Calculated properties

| formula | symmetry | case | method | remark | log10 permeability in atoms/(m·s) at 100 °C | log10 permeability in atoms/(m·s) at 400 °C | log10 permeability in atoms/(m·s) at 800 °C |
|---|---|---|---|---|---|---|---|
| Co | P6₃/mmc | P diffusing interstitially, ferromagnetic, in the fastest direction, within the (001) plane, under 1 bar each of PH3 and H2, as if the solution stayed dilute and no compound formed | RPBE + harmonic transition-state theory | not checked against measurements | -6.6 | 7.0 | 13.5 |
| Ti2CN | I41/amd | Cl migration by the interstitial mechanism, at rest Cl takes a site of C and pushes that atom out, in the fastest direction, along [001], under 1 bar of Cl2, as if the solution stayed dilute and no compound formed | r²SCAN + harmonic transition-state theory | not checked against measurements; the lowest interstitial has a host atom off its site, which may take a high barrier to reach; in the undisturbed crystal it would dissolve less, bind to vacancies much more strongly and perhaps move faster; the small cell strains the interstitial, raising its energy; the small cell strains the saddle, raising its energy; a lower path may have been missed; reaching this path from the most stable site may cost more | -130.8 | -64.8 | -34.2 |
| ZrSi₂ | Cmcm | F diffusing interstitially, in the fastest direction, along [100], under 1 bar each of HF and H2, as if the solution stayed dilute and no compound formed | RPBE + harmonic transition-state theory on rescaled r²SCAN geometries and vibrations | not checked against measurements | -20.4 | -3.3 | 4.7 |
| NbSi₂ | P6₂22 | H diffusing interstitially, no tunneling, in the fastest direction, along [001], under 1 bar of H2, as if the solution stayed dilute and no compound formed | r²SCAN + harmonic transition-state theory | not checked against measurements | 1.9 | 9.7 | 13.4 |